First-principles data

hexagonal NbTe2 (space group P6_3/mmc, no. 194) by optB88-vdW → E_form -0.49 eV/atom
cubic AuNi3 (space group Pm-3m, no. 221) by LDA → electronic DOS in a window of about ±0.2 eV centered on the Fermi energy 1.675 states/eV per atom, mean magnitude of the group velocity on the Fermi surface 1.981 10⁵ m/s, spin polarization around the Fermi energy -77.59 %, max. atomic spin moment ms 0.484 μ_B
trigonal Na2CdS2 (space group P3m1, no. 156) by PET-OMAD-S (machine-learned potential) → volume per atom 21.9 A^3/atom
Fe4Al3 (space group I4/mmm), +1.5% uniaxial strain along [001] by r²SCAN → softest optical mode frequency at q = 0 (negative if unstable) 133.0 1/cm
CsIn4Cl5 (space group I4/m) by r²SCAN → ρ 3.628 g/cm3, average nearest-neighbour interatomic distance 2.996 angstrom, lattice parameter along the a axis 10.37 angstrom, unit cell dimension c 6.552 angstrom, average Cl-site bond length (6 nearest neighbors) 3.287 angstrom
cubic Ba2TiGeO6 (space group Fm-3m, no. 225), lattice parameters set to Sr2TiGeO6 values by HSE06 → calculated direct band gap 4.655 eV
orthorhombic Sr2MgGa7 (space group C222, no. 21) by optB86b-vdW (remark: doubtful: it includes the strain energy of another functional's geometry) → E_form -0.44 eV/atom
trigonal Cu2Al (space group P-3m1, no. 164) by PBEsol+D3 → volume per atom 11.9 A^3/atom
tetragonal YNi2B2C (space group I4/mmm, no. 139), -1.2% equibiaxial strain in (100) by CHGNet 0.3.0 (machine-learned potential) → volume per atom 10.8 A^3/atom
cubic ScAgCuCd (space group F-43m, no. 216), lattice parameters set to ScAgCuIn values by r²SCAN → softest optical mode frequency at q = 0 (negative if unstable) 94.28 1/cm
monoclinic Ni2InF8 (space group C2/m, no. 12) by PBEsol+SOC (remark: not the ground state) → electronic DOS in a window of about ±0.4 eV centered on the Fermi energy 0.666 states/eV per atom, max. atomic spin moment ms 1.329 μ_B, magnitude of the largest atomic orbital magnetic moment 0.150 μ_B
tetragonal Ca3BeN2O (space group P4/mmm, no. 123), lattice parameters set to Sr3BeN2O values by MACE-MPA-0 (machine-learned potential) (remark: without LO-TO splitting) → ω_max(Γ) 1115 1/cm
CoRhAs2 (space group Pmn21) by vdW-DF3-opt2 → electronic DOS in a window of about ±0.4 eV centered on the Fermi energy 0.564 states/eV per atom
orthorhombic BeZnTe2 (space group Pmn2_1, no. 31), uniaxial strain ∥ [001]: +2.4%, transverse dimensions constant by r²SCAN (remark: without LO-TO splitting) → ω_max(Γ) 466 1/cm
trigonal Mg7BeSe8 (space group P3m1, no. 156) by PBEsol → linear birefringence (e-ray index minus o-ray index) 0.025
spinel ZnGa2O4 (space group Fd-3m, no. 227), 6 GPa by PET-MAD-S 1.6 (machine-learned potential) → direction-averaged lattice contribution to the thermal conductivity at 300 K 25.85 W m-1 K-1, mean κ_lat of the monoisotopic crystal at T = 300 K 26.38 W m-1 K-1 [experiment: ZnGa2O4 (spinel, Fd-3m) at ambient pressure: thermal conductivity 22.13 W/(m K) (single crystal, 298 K)]
monoclinic ScInTe3 (space group P2_1/m, no. 11) by PBEsol → E_form -0.73 eV/atom
orthorhombic Mg3Hf2TiZr3Pd3 (space group Cmm2, no. 35) by HSE06 → calculated band gap Eg 0.00 eV
cubic Ta3Pt (space group Pm-3n, no. 223) by PBEsol (remark: doubtful: the average over energy may be far from the value at the Fermi level itself, and can even change the other way) → electronic DOS in a window of about ±0.4 eV centered on the Fermi energy 0.996 states/eV per atom
Be4Te3Se (space group Amm2) by r²SCAN → total (electronic + ionic) dielectric constant 7.9
SrCuPb (space group I41md) by PET-MAD-S 1.6 (machine-learned potential) → E_form -0.36 eV/atom
cubic SrCa3Se4 (space group Pm-3m, no. 221) by PBEsol → incompressibility 50 GPa
hexagonal CsZnSb (space group P6_3/mmc, no. 194) by r²SCAN → calculated band gap Eg 0.84 eV
orthorhombic ZrWSi (space group Ima2, no. 46) by HSE06 → calculated band gap Eg 0.00 eV
trigonal InAl3N3As (space group P3m1, no. 156) by r²SCAN+D3(BJ) → electronic DOS in a window of about ±0.2 eV centered on the Fermi energy 0.095 states/eV per atom
spinel MnV2O4, lattice parameters set to ZnV2O4 values by r²SCAN → average nearest-neighbour interatomic distance 1.985 angstrom, average Mn-site bond length (4 nearest neighbors) 1.977 angstrom
hexagonal MgCN2 (space group P6_3/mmc, no. 194), 3 GPa by DD-RSH-CAM → calculated band gap Eg 6.42 eV
trigonal LiSrCuF6 (space group P312, no. 149) by LDA → max. atomic spin moment ms 1.089 μ_B
CdSiP2 chalcopyrite, under uniaxial strain of +1.5% in the [100] direction by N12 → volume per atom 20.6 A^3/atom
monoclinic Cu2AuAg6Sn3 (space group C2/m, no. 12) by SOGGA → volume per atom 17.0 A^3/atom
hexagonal CsBr (space group P6_3/mmc, no. 194) by LDA → volume per atom 42.9 A^3/atom
orthorhombic Mg2Cu3PtZn6 (space group Imm2, no. 44) by PBEsol → calculated band gap Eg 0.00 eV